{"compound": "tetragonal Ga6ZrHf", "space_group": "#123", "system": "Al_Ga center (next to 8 Ga and 4 Hf), site fraction 1/24", "method": "r²SCAN+rVV10", "substitution energy E_sub [eV]": -0.03}
{"compound": "hexagonal Sn3TiSr", "space_group": "#194", "system": "vanadium-on-Ti substitution, site fraction 1/6", "method": "r²SCAN+SOC", "remark": "doubtful: it includes the strain energy of another functional's geometry", "substitution energy E_sub [eV]": 0.68}
{"compound": "rhombohedral Zn2Cd2S3Se", "space_group": "#160", "system": "Sb_Cd center (site 1 of 2), site fraction 1/8", "method": "HSE06", "remark": "doubtful: it includes the strain energy of another functional's geometry", "substitution energy E_sub [eV]": 3.53}
{"compound": "Au8Al3", "space_group": "R-3c", "system": "Pb substituting for Al (site 3 of 3), 1 in 12", "method": "vdW-DF-cx", "remark": "doubtful: it includes the strain energy of another functional's geometry", "substitution energy E_sub [eV]": 2.23}
{"compound": "tetragonal Ni7PtCo2Fe2", "space_group": "#123", "system": "Pb_Pt center, site fraction 1/4", "method": "MACE-MPA-0 (machine-learned potential)", "substitution energy E_sub [eV]": 1.18}
{"compound": "monoclinic Pt4SrAs6", "space_group": "#15", "system": "S_As center (site 1 of 3), site fraction 1/24", "method": "PBEsol", "substitution energy E_sub [eV]": 0.38}
{"compound": "tetragonal In3P2As", "space_group": "#115", "system": "Fe_In center (site 2 of 3), site fraction 1/24", "method": "r²SCAN+rVV10", "substitution energy E_sub [eV]": 1.45}
{"compound": "trigonal Mo2WS3Se3", "space_group": "#156", "system": "vanadium-on-Mo substitution (next to 3 S and 3 Se), site fraction 1/8", "method": "PET-OMat-S+D3(BJ) (machine-learned potential)", "substitution energy E_sub [eV]": -0.14}
{"compound": "pyrite-type platinum dinitride", "system": "Bi_Pt center, site fraction 1/8", "method": "r2SCAN", "substitution energy E_sub [eV]": 3.66}
{"compound": "La2AgBi", "space_group": "P4/mmm", "system": "Cu substituting for Ag, 1 in 8", "method": "r2SCAN", "substitution energy E_sub [eV]": 0.55}
{"compound": "tetragonal Ti2HfN3", "space_group": "#129", "system": "O_N center (next to 6 Ti), site fraction 1/24", "method": "OFR2", "remark": "doubtful: it includes the strain energy of another functional's geometry", "substitution energy E_sub [eV]": -1.43}
{"compound": "monoclinic GeCu2O4", "space_group": "#15", "system": "Ti_Ge center, site fraction 1/4", "method": "r2SCAN", "substitution energy E_sub [eV]": -4.33}